Computed values

Ni3Sn4 (C2/m), +3.6% shear strain between [010] and [100] by r²SCAN -> average nearest-neighbor distance 2.573 Å, shortest bond length from Sn to its first coordination sphere 2.534 Å, d_max from Sn to its first coordination shell 2.945 Å
Be2SSe (P-4m2) by r2SCAN+D3(BJ) -> computed bandgap 2.94 eV
Li2MgCdN2 (R3m, no. 160) by BEEF-vdW -> Voigt–Reuss–Hill shear modulus 51.79 GPa, Young's modulus (Voigt–Reuss–Hill average) 130.1 GPa, single-crystal elastic constant C11 156.6 GPa, single-crystal elastic constant C12 38.81 GPa, single-crystal elastic constant C13 71.44 GPa
Sn2PtS3Se3 (P3m1, no. 156), at 2 GPa by rVV10 -> min. optical phonon freq. at Γ (imag. as negative) 28.62 cm⁻¹
Hf3Ti6CN2 (C2/m, no. 12) by HSE06 -> electronic density of states near the Fermi level (within about 0.4 eV) 0.428 states/eV per atom
CsKCaBrI3 (Imm2) by LDA -> formation energy -1.94 eV/atom
YCuSe2 (Pnma) by GGA-PBEsol (remark: doubtful) -> mean electronic dielectric constant ε∞ 9.858, average κL at 300 K 1.450 W/(m·K), average lattice thermal conductivity of the isotopically pure crystal at 300 K 1.455 W/(m·K), directionally averaged long-wavelength refractive index 3.140
Cd3SnTe4 (I-42m) by r²SCAN (remark: without LO-TO splitting) -> top zone-centre optical mode 141 cm⁻¹
NaLi3HfS4 (P-43m) by MACE-MPA-0 (machine-learned potential) -> formation energy -1.35 eV/atom
Hg2GeSiAs4 (I-4, no. 82) by B1WC -> volume per atom 24.1 Å3/atom
CaAuCu4 (F-43m, no. 216) by MS2 (remark: doubtful: it includes the strain energy of another functional's geometry) -> formation energy -0.18 eV/atom
Ca3Cd2Cu2As4 (P-3m1, no. 164) by HSE06 (remark: without LO-TO splitting) -> top zone-centre optical mode 240 cm⁻¹
AgGaGeSe4 (I-4, no. 82), [100] axis strained uniaxially by +1.2% by GGA-PBEsol -> min. optical phonon freq. at Γ (imag. as negative) 50.09 cm⁻¹
MgCd2Zn2O5 (R3m, no. 160), (10-10) in-plane biaxial strain of +1% by GGA-PBEsol -> min. optical phonon freq. at Γ (imag. as negative) 33.60 cm⁻¹
CdBeSSe (Pmn21), +1.6% biaxial strain in the (001) plane by HSE06+BSE -> refractive index at 589 nm including excitonic effects 2.691
CdBe5S5Se (P3m1, no. 156) by GGA-PBEsol (remark: doubtful) -> conduction-band effective mass 0.66 m_e
Cu2ZnSnS3Se (P1, no. 1), [010] axis strained uniaxially by +1% by r2SCANh -> computed minimum direct energy gap 1.007 eV
Ta2ZrN3 (Ima2, no. 46), lattice parameters set to Ta2NbN3 values by HSE06 -> electronic density of states near the Fermi level (within about 0.4 eV) 0.181 states/eV per atom
MgCd2O3 (P3m1, no. 156) by MS-B86bl -> computed bandgap 0.49 eV
MnIn (P6/mmm, no. 191), [11-20] axis strained uniaxially by +2% by HSE12 -> min. optical phonon freq. at Γ (imag. as negative) 53.15 cm⁻¹
Na2SrPbCl6 (R3, no. 146) by r²SCAN -> conduction-band effective mass 1.26 m_e
W2MoSi (Ama2, no. 40), lattice parameters set to V2MoSi values by HSEsol -> electronic density of states near the Fermi level (within about 0.2 eV) 0.268 states/eV per atom
ZrAg5Ga (P4/mmm) by SevenNet-0 (machine-learned potential) -> volume per atom 19.4 Å3/atom
TaNbSSe3 (P3m1) by r2SCAN+SOC -> computed bandgap 0.00 eV